Br2 S2 Sn3 in C2/m
functional: r²SCAN+rVV10
mean atomic volume: 28 Å^3/atom

Be1 Cl3 Li3 Te1 in R3m
functional: r²SCAN+rVV10
mean atomic volume: 20 Å^3/atom

Ra1 Te4 Th1 in P2_1
functional: r²SCAN+rVV10
mean atomic volume: 35 Å^3/atom

Cs2 F4 Hg1 in I4/mmm
functional: r²SCAN+rVV10
mean atomic volume: 22 Å^3/atom

In1 Lu1 Pb1 S4 in Pnma
functional: r²SCAN
mean atomic volume: 23 Å^3/atom

Hg1 Tl3 in Pm-3m
functional: r²SCAN
mean atomic volume: 29 Å^3/atom

barium tritelluride in Cmcm
functional: r²SCAN+rVV10
mean atomic volume: 36 Å^3/atom

iron antimonate in Cmmm
functional: r²SCAN
mean atomic volume: 11 Å^3/atom